[DD-PBE0 on HSE06 geometries] bixbyite indium sesquioxide [Ia-3], Mo-on-In substitution (Mo_In), charge +1, spin 1, on the In site with 6 O at a mean 2.19 Å, about C2 symmetry, nucleus: In with 6 O at 2.13 to 2.26 Å, 3.38 Å from the atom with the most spin, mean of 2 alike: CQ(¹¹⁵In) = 114 MHz, Voronoi spin population of the atom = 0.009 electrons